Calculated properties

cubic perovskite BaBiO₃, reaction: release_O2 by the RPA on a reaction (on r2SCAN's orbitals, with some energies from r2SCAN) (remark: from its rivals) → energy to give off O2 by the RPA 1.73 eV per molecule